Simulation summary

- 4H-SiC, As substitutional on C, 4H polytype, hexagonal (h) C site, charge +1, no free-carrier scattering, averaged over directions: r2SCAN + T-matrix and Boltzmann transport (remark: this method missed its lab check on dopants that give free carriers; the defect's scattering is probably a little low) lattice thermal conductivity κL (300 K, 1e17 defects/cm³) 427 W/(m·K), phonon heat conductivity for 1 × 10¹⁸ defects per cubic centimetre at 300 K 410 W/(m·K), 300 K lattice thermal conductivity at a defect density of 1E19 cm-3 332 W/(m·K), phononic thermal conductivity at 300 K with 1 × 10²⁰ defects per cubic centimeter 186 W/(m·K)